Calculated properties

HSE06 hybrid DFT gives ordered Mg0.2Hg0.8Te (No. 82) a calculated band gap of 0.6 eV.